Calculated properties

At the LDA (VASP, on a learned potential's structure) level, a (202̄1) grain boundary in ruthenium with sulfur occupying interstitial position 1 shows a segregation energy per point defect of -1.01 eV and a grain boundary excess energy of 0.447 J m⁻².
According to DFT-r2SCAN, the Cu Σ5(100) twist GB has a grain boundary excess energy of 0.827 J m⁻², an excess free volume of 0.307 Å and a specific resistance AR of 0.1591 fΩ m².
At the PET-MAD (a learned potential) level, the Mo Σ27(552) GB with C segregated to interstitial position 1 shows a segregation energy per point defect of -1.46 eV, a grain boundary excess energy of 1.33 J m⁻² and an excess free volume of 0.270 Å.
According to PET-MAD (a learned potential), Si hopping along C(for Si³⁺)-O-Si⁴⁺ at a Si(110)/SiO2 interface, model D (across 7: Si-O-Si 127°) at -3.0% strain has a site energy difference (final site minus initial site) of 2.22 eV and a migration energy barrier of 3.24 eV.
At the PET-MAD (a learned potential) level, a Σ9(114) grain boundary in Cu with S for its tight atom shows a segregation energy per point defect of 0.261 eV and an excess free volume of 0.877 Å.
At the PET-MAD (a learned potential, unrelaxed) level, P in a void of the film (site 3, with 1 Ti and 6 Si as neighbours) at a contact of amorphous Ti0.50Si0.50 on Si, sample 22 shows a ΔE_seg (bulk reference) of 2.21 eV.
At the r2SCAN (VASP) level, oxygen on Rh(111), after 1000 L of O2 at 250 K shows a differential O adsorption energy at the final coverage of -1.55 eV and an average E_ads of O of -1.85 eV.
At the OrbMol (a learned potential, on PBE0 structures) level, H₃Si–F bond insertion by SiH(OH) shows a well depth of the reactant complex of 15.35 kJ/mol, an energy barrier of the insertion reaction of 27.85 kJ/mol and an energy change of the reaction of -182.13 kJ/mol.